With sX-LDA, we obtain for ordered Hf0.75Ti0.25Se2 (P1) (remark: doubtful: it includes the strain energy of another functional's geometry) a mixing energy relative to HfSe2 and TiSe2 in the Pca21 structure of 7.991 meV per atom.